Simulation summary

crystal	space group	method	remark	E_form [eV/atom]	observed
Hf2TiN2	R-3m	DFT-LDA	doubtful: it includes the strain energy of another functional's geometry	-1.75	-
PbCdSnTe3	Imm2	MACE-MPA-0 (machine-learned potential)	-	-0.35	-
Hf2GaC	R3m	mBEEF	-	-0.80	-
MgWO4	C2/c	r2SCAN meta-GGA	doubtful: it includes the strain energy of another functional's geometry	-2.59	MgWO4 (monoclinic, P2/c): formation enthalpy = -1515.9 kJ/mol (298.15 K)
AgTl2GaF6	P-3m1	DFT-LDA	doubtful: it includes the strain energy of another functional's geometry	-2.01	-
RbO3	P2_1	r2SCAN meta-GGA	-	-0.58	-
Hg2Cd3S2Te3	Imm2	PET-MAD-S 1.6 (machine-learned potential)	-	-0.47	-
M-type LuTaO4	-	HSE06 hybrid DFT	doubtful: it includes the strain energy of another functional's geometry	-3.35	-
YPt4In	F-43m	PET-OMat-S (machine-learned potential)	-	-0.82	-
ScPt7	Fm-3m	TM	-	-0.49	-
MgZrCuAg	F-43m	TM	-	-0.09	-
Pb4CdSe5	I4/m	PET-MAD-S 1.6 (machine-learned potential)	-	-0.67	-
Hf2AlO	P6_3/mmc	HSE06 hybrid DFT	doubtful: it includes the strain energy of another functional's geometry	-1.34	-
Ba2Rh2Si	R-3m	HSE06 hybrid DFT	-	-0.66	-
GeC2O4	C2/c	DFT-LDA	-	-1.25	-
SrLaNi2N2	P-4m2	TPSS	doubtful: it includes the strain energy of another functional's geometry	-0.67	-
SrNiSi2	R3m	r2SCAN meta-GGA	-	-0.51	-
SrCaPtZn	F-43m	DFT (PBEsol)	-	-0.43	-
WZrTa2Ge2	I4mm	r2SCAN+SOC	-	-0.24	-
Cd2Zn5S5Te2	R3m	PET-OMat-S (machine-learned potential)	-	-0.62	-
TiZrW2Si2	I4mm	r2SCAN meta-GGA	-	-0.50	-
Zr4Si4SeS3	I4mm	r2SCAN meta-GGA	-	-1.31	-
Sr2AlNbO6	Fm-3m	HSE06 hybrid DFT	-	-3.10	-
Ag2CdZrS4	I-42m	r2SCAN meta-GGA	-	-0.87	-
ZrHf2O6	Cm	DFT-LDA	doubtful: it includes the strain energy of another functional's geometry	-3.69	-
Mg3O2Se	Cc	r2SCAN meta-GGA	-	-2.25	-
Cs2PdO2	Cmc2_1	MACE-MPA-0 (machine-learned potential)	-	-1.00	-
TaNiCu2	P4/mmm	r2SCAN meta-GGA	-	0.09	-
Nb4TaTi3Si4	C2/m	DFT (PBEsol)	-	-0.64	-
LaNiZnGe2	I-4m2	SCAN+rVV10	doubtful: it includes the strain energy of another functional's geometry	-0.69	-
BaAl2Cd2	I4/mmm	DFT-LDA	-	-0.26	-
LaRu2Si2B	P4/mmm	HSE06 hybrid DFT	-	-0.80	-